DFT results

Calculations on Ag2Gd2In (P4/mbm) with HSE06 yield a transverse acoustic velocity v_T in polycrystalline form of 1.833 km/s and an elastic Debye temperature θ_D of 209.1 K.
With PBEsol, we obtain for Li2MgSiS2Te2 (C2) a transverse acoustic velocity v_T in polycrystalline form of 2.026 km/s and an elastic Debye temperature θ_D of 233.9 K.
Calculations on NbO7Y3 (Pnma) with PBEsol yield a transverse acoustic velocity v_T in polycrystalline form of 3.747 km/s and an elastic Debye temperature θ_D of 527.6 K.
With r2SCAN, we obtain for Co8Ni (I4/mmm) a transverse acoustic velocity v_T in polycrystalline form of 3.363 km/s and an elastic Debye temperature θ_D of 505.2 K.
With PBEsol, we obtain for Mn2Se4Sn (I-42m) (at the lattice parameters of Mn2GeSe4) a transverse acoustic velocity v_T in polycrystalline form of 1.665 km/s and an elastic Debye temperature θ_D of 192.8 K.
With MACE-MPA-0 (machine-learned potential), we obtain for H2I4KRb (I4) a transverse acoustic velocity v_T in polycrystalline form of 1.119 km/s and an elastic Debye temperature θ_D of 110.8 K.
Calculations on Ag7Cd (Fm-3m) with HSE06 (remark: doubtful) yield a transverse acoustic velocity v_T in polycrystalline form of 1.090 km/s and an elastic Debye temperature θ_D of 140.7 K.
With PBEsol, we obtain for CFe2SnV (P4/mmm) (remark: not the ground state) a transverse acoustic velocity v_T in polycrystalline form of 3.482 km/s and an elastic Debye temperature θ_D of 505.5 K.
Calculations on HfTaNbWSi2 (Amm2) with PET-MAD-S 1.6 (machine-learned potential) yield a transverse acoustic velocity v_T in polycrystalline form of 2.930 km/s and an elastic Debye temperature θ_D of 383.9 K.
With r2SCAN, we obtain for Fe3HoZn2 (P6/mmm) a transverse acoustic velocity v_T in polycrystalline form of 2.479 km/s and an elastic Debye temperature θ_D of 331.0 K.
Calculations on SSb2Sr4 (I4/mmm) with PBEsol yield a transverse acoustic velocity v_T in polycrystalline form of 2.144 km/s and an elastic Debye temperature θ_D of 215.7 K.
With PBEsol, we obtain for Au3Cr5 (P4/mmm) (remark: doubtful) a transverse acoustic velocity v_T in polycrystalline form of 2.143 km/s and an elastic Debye temperature θ_D of 295.0 K.
With PET-OMat-S (machine-learned potential), we obtain for CrO6Sr2Ta (P4/mbm) (remark: not the ground state) a transverse acoustic velocity v_T in polycrystalline form of 3.811 km/s and an elastic Debye temperature θ_D of 538.5 K.
With PBEsol, we obtain for Ga2Li2S3Te (C2) a transverse acoustic velocity v_T in polycrystalline form of 2.305 km/s and an elastic Debye temperature θ_D of 274.5 K.
With HSE06, we obtain for AgAu (P2_1/m) a transverse acoustic velocity v_T in polycrystalline form of 1.450 km/s and an elastic Debye temperature θ_D of 187.2 K.
With PET-OMat-S (machine-learned potential), we obtain for Cu2S2Se2TiZn (Aem2) a transverse acoustic velocity v_T in polycrystalline form of 1.900 km/s and an elastic Debye temperature θ_D of 231.9 K.